Pd-Au-Sn compound PdAuSn$_8$ (space group C222), +0.8% biaxial strain parallel to (010) by PBEsol => density of states within about 0.2 eV of the Fermi level 0.379 states/eV per atom, mean in-plane stress, positive in tension 0.815 GPa
Au2PdInSn4 (space group P2/m), +0.75% biaxial strain in the (001) plane by r²SCAN => density of states within about 0.2 eV of the Fermi level 0.405 states/eV per atom, energy relative to the unstrained cell 0.554 meV/atom, mean in-plane stress, positive in tension 0.603 GPa
Pd$_4$Pt$_2$Si$_3$ (palladium platinum silicide) (space group Amm2), constrained to the Pd$_4$Ni$_2$Si$_3$ lattice by PBEsol => density of states within about 0.2 eV of the Fermi level 0.171 states/eV per atom
HfRhGe (space group P-62m) by PBE => density of states within about 0.2 eV of the Fermi level 0.684 states/eV per atom